DFT results

When a-Te₇₆Si₂₄ is calculated with r2SCAN (remark: a learned potential made the glass), the static relative permittivity ε_r is 13.4.
We ran r2SCAN on a-SiO₂-B₂O₃-Na₂O-ZrO₂ (molar ratio 65:11.7:11:12.3) (remark: a learned potential made the glass) and found that its static relative permittivity ε_r is 5.55.
When amorphous Ge30S40Se30 is calculated with r2SCAN (remark: a learned potential made the glass), the static relative permittivity ε_r is 6.59.
We ran r2SCAN on a-SiO₀.₆₂N₀.₉₂ (remark: a learned potential made the glass) and found that its static relative permittivity ε_r is 6.17.
When amorphous B39Li30Si26P5 oxide is calculated with r2SCAN (remark: a learned potential made the glass), the static relative permittivity ε_r is 5.30.
We ran r2SCAN on a-Se₅₀Ge₃₃Si₁₇ (remark: a learned potential made the glass) and found that its static relative permittivity ε_r is 13.0.
When a-Ga₂O₃-In₂O₃-SnO₂-ZnO (molar ratio 20.4:20.4:40.8:18.3) is calculated with r2SCAN (remark: a learned potential made the glass), the static relative permittivity ε_r is 14.7.
We ran r2SCAN on a-SiO₂-Al₂O₃-Y₂O₃-B₂O₃ (molar ratio 47.3:19.1:18.3:15.3) (remark: a learned potential made the glass) and found that its static relative permittivity ε_r is 7.81.
When a-Si₀.₁₇C₀.₁₅N₀.₁₈H₀.₅ (1.943 g/cc) is calculated with r2SCAN (remark: a learned potential made the glass), the static relative permittivity ε_r is 5.13.
We ran r2SCAN on a-Si₀.₆₅Al₀.₃Y₀.₀₅O₀.₅₃N₀.₈₆ (remark: a learned potential made the glass) and found that its static relative permittivity ε_r is 9.25.
When amorphous Ge50Sb20Se30 is calculated with r2SCAN (remark: a learned potential made the glass), the static relative permittivity ε_r is 26.9.
We ran r2SCAN on a-B₃₅C₅₅Si₁₀ (2.907 g/cc) (remark: a learned potential made the glass) and found that its static relative permittivity ε_r is 13.0.
When a-Se₆₀S₂₉Ge₁₁ is calculated with r2SCAN (remark: a learned potential made the glass), the static relative permittivity ε_r is 6.62.
When a-HfO₂-ZrO₂-Y₂O₃ (molar ratio 74.3:20.9:4.7) is calculated with r2SCAN (remark: a learned potential made the glass), the static relative permittivity ε_r is 19.3.
When a-Te₅₂Ge₂₈S₂₀ is calculated with r2SCAN (remark: a learned potential made the glass), the static relative permittivity ε_r is 20.9.
When a-Al₂O₃-HfO₂-Ta₂O₅ (molar ratio 27.5:55.1:17.4) is calculated with r2SCAN (remark: a learned potential made the glass), the static relative permittivity ε_r is 15.8.
When a-Ga₂O₃-GeO₂-WO₃-ZnO (molar ratio 17.6:35.3:23.5:23.5) is calculated with r2SCAN (remark: a learned potential made the glass), the static relative permittivity ε_r is 8.84.
We ran r2SCAN on a-Si₀.₄N₀.₃₅H₀.₂₅ (2.355 g/cc) (remark: a learned potential made the glass) and found that its static relative permittivity ε_r is 7.52.
When a-S₆₂Ge₂₀Ag₁₈ is calculated with r2SCAN (remark: a learned potential made the glass), the static relative permittivity ε_r is 9.99.
When a-Ta₂O₅-La₂O₃-HfO₂ (molar ratio 45.9:34.2:19.8) is calculated with r2SCAN (remark: a learned potential made the glass), the static relative permittivity ε_r is 19.4.
When a-B₂O₃-Al₂O₃-CaO (molar ratio 43.9:31.6:24.6) is calculated with r2SCAN (remark: a learned potential made the glass), the static relative permittivity ε_r is 6.32.
When amorphous Al₂O₃-doped SiO₂ (9.3 mol% Al₂O₃) is calculated with r2SCAN (remark: a learned potential made the glass), the static relative permittivity ε_r is 4.25.
We ran r2SCAN on amorphous Ge12Sn5S45Te38 (remark: a learned potential made the glass) and found that its static relative permittivity ε_r is 14.3.
When a-Hf₀.₅₅Al₀.₄₅O₀.₇₁N₀.₇₁ is calculated with r2SCAN (remark: a learned potential made the glass), the static relative permittivity ε_r is 18.4.